First-principles data

At the r2SCAN+D3(BJ) level, a two-dimensional crystal of HfSn2S2Se4 in #12 (1 layer thick) shows an ionization potential of 6.2 eV.
At the DFT (PBEsol) level, iron(001) surface in #225 (3.4 Å slab) shows a density of states within about 0.2 eV of the Fermi level of 0.878 states/eV per atom and a spin polarisation near the Fermi level of -39.73 %.
At the r2SCAN+SOC level, a neutral Ta-site vacancy (V(Ta)) in magnesium titanium tantalum nitride (Mg3TiTa3N8) in #166 (30-atom supercell, elemental reference states) shows a formation energy of 8.7 eV.
At the EAM (force field) level, the Ti-Co-Al compound TiCoAl in #63 (remark: doubtful: it relaxed to a cell whose proportions differ from the given one's by over 8%) shows a volume of 15 Å³ per atom.
At the DFT (PBEsol) level, CdHg2S2Se in #36 shows a lowest optical phonon at the zone centre (negative if imaginary) of 25.22 cm⁻¹.
According to DFT (r2SCAN), indium gallium aluminum phosphide (In4GaAl3P8) in #6 has a lattice constant a of 6.960 Å, a lattice constant b of 4.021 Å and a lattice constant c of 13.37 Å.
According to hybrid DFT (HSE06), the Zr-Ir-Cu compound Zr6IrCu5 in #65 has a calculated band gap of 0.0 eV.
According to BEEF-vdW, the Ca-Y-Pt-In compound CaYPt4In2 in #187 has a calculated band gap of 0.0 eV.
According to DFT (PBEsol), P on the O site (P(O)) (site 2 of 5) in B-type lutetium oxide (sublattice concentration 1/18) has a net spin moment of the cell of 1 μB and a largest spin moment on one atom of 0.325 μB.
According to hybrid DFT (HSE06), the Ti-Cu-In-Pb compound Ti6Cu4In5Pb in #38 has a density of states within about 0.4 eV of the Fermi level of 0.443 states/eV per atom.
According to r2SCAN+D3(BJ), Sb on the Se site (Sb(Se)) (site 1 of 3) in selenium monosulfide in #1 (sublattice concentration 1/12) has a largest spin moment on one atom of 0.315 μB.
According to DFT (r2SCAN), the Pt-Au-Zn compound Pt3AuZn2 in #123 has a density of states within about 0.2 eV of the Fermi level of 0.301 states/eV per atom.